[SevenNet-0 (machine-learned potential)] AuBaO2 [#12]: formation energy from the elements = -1.5 eV/atom
[DFT (LDA)] alpha-ruthenium(III) iodide [#148] (remark: doubtful: it includes the strain energy of another functional's geometry): formation energy from the elements = -0.5 eV/atom; vs observed: RuI3 (phase not stated): formation enthalpy -65.7 kJ/mol, or -0.17 eV/atom (298 K)
[PET-OMat-S (machine-learned potential)] Co2Y4Mg3 [#10]: formation energy from the elements = -0.2 eV/atom
[DFT (r2SCAN)] Mn6WMo2Si3 [#12]: formation energy from the elements = -0.1 eV/atom
[optPBE-vdW] Ag2Au5In3Ni2 [#44] (remark: doubtful: it includes the strain energy of another functional's geometry): formation energy from the elements = -0.1 eV/atom
[vdW-DF] Y2SiS [#141]: formation energy from the elements = -1.6 eV/atom
[r²SCAN+rVV10] MoNbSe4 [#51]: formation energy from the elements = -0.9 eV/atom
[DFT-PBEsol] SiSn [P-3m1]: formation energy from the elements = 0.1 eV/atom
[MACE-MPA-0 (machine-learned potential)] Sn3Co4Mn4Ti4Ge [#215]: formation energy from the elements = -0.3 eV/atom
[DFT-PBEsol] BiIn2Se3S [#12]: formation energy from the elements = -0.4 eV/atom
[DFT-PBEsol] bismuth orthoborate [#14]: formation energy from the elements = -1.9 eV/atom
[rev-vdW-DF2] Sn3Nb2S7Se3 [#8]: formation energy from the elements = -0.7 eV/atom
[r²SCAN-L] La2SbTe3 [P4/nmm] (remark: doubtful: it includes the strain energy of another functional's geometry): formation energy from the elements = -1.5 eV/atom
[mBEEF] NbTi3Si2 [#42]: formation energy from the elements = -0.7 eV/atom
[DFT-PBEsol] Sn6B3O9Br2Cl [#146]: formation energy from the elements = -1.7 eV/atom
[hybrid DFT (HSE06)] Au4CuPd3 [#65] (remark: doubtful: it includes the strain energy of another functional's geometry): formation energy from the elements = -0.1 eV/atom
[SevenNet-l3i5+D3(BJ) (machine-learned potential)] lithium hexafluorostannate [#150]: formation energy from the elements = -2.8 eV/atom
[RPA@r²SCAN] H4NI phase III: formation energy from the elements = -0.5 eV/atom; vs observed: H4NI (Fm-3m): formation enthalpy -201.4 kJ/mol (298 K)
[DFT (r2SCAN)] Mo2TiZrGe2 [#31]: formation energy from the elements = -0.6 eV/atom
[SevenNet-l3i5 (machine-learned potential)] lutetium pyrosilicate [#14]: formation energy from the elements = -3.3 eV/atom
[DFT-PBEsol] WMoHf2O10 [#6]: formation energy from the elements = -2.6 eV/atom
[r²SCAN+rVV10] RhRuTe4 [#14] (remark: doubtful: it includes the strain energy of another functional's geometry): formation energy from the elements = -0.4 eV/atom
[WC] Nb2TiZr3Sb2 [#107] (remark: doubtful: it includes the strain energy of another functional's geometry): formation energy from the elements = -0.4 eV/atom
[DFT (r2SCAN)] PdFe2B2 [#127]: formation energy from the elements = -0.1 eV/atom